DFT (PBEsol) run on anatase (TiO2)_8 containing 1 substitutional Si at Ti positions, (001) film at +2% biaxial strain, space group P-42m, the ideal anatase cell's axes a ≤ b (remark: the same calculation in r2SCAN+rVV10 missed its lab check; r2SCAN+rVV10 missed a lab check of how strain shifts anatase's soft mode) finished: soft-mode frequency ωs in the a direction = 40 1/cm, soft-mode frequency ωs in the b direction = 40 1/cm, soft-mode frequency (E ∥ c) = 224 1/cm, soft-mode share of the a-axis lattice permittivity = 0.25, proportion of the ionic dielectric response along b arising from the soft phonon = 0.25, soft-mode dielectric strength normalised to the sum over all polar phonons (E ∥ c) = 0.14
r2SCAN+rVV10 run on anatase cell of 8 TiO2 units in which barium replaces 1 of the titanium atoms and 1 oxygen atom is missing, lowest arrangement found, stress-free, space group Cm, the ideal anatase cell's axes a ≤ b (remark: this method missed its lab check; the anatase cell is probably only metastable; the anatase cell is partly reconstructed; functionals give different space groups; the cell is polar, so this may be a frozen ferroelectric's response) finished: soft-mode frequency ωs in the a direction = 51 1/cm, soft-mode frequency ωs in the b direction = 145 1/cm, soft-mode frequency (E ∥ c) = 340 1/cm, soft-mode share of the a-axis lattice permittivity = 0.71, proportion of the ionic dielectric response along b arising from the soft phonon = 0.31, soft-mode dielectric strength normalised to the sum over all polar phonons (E ∥ c) = 0.26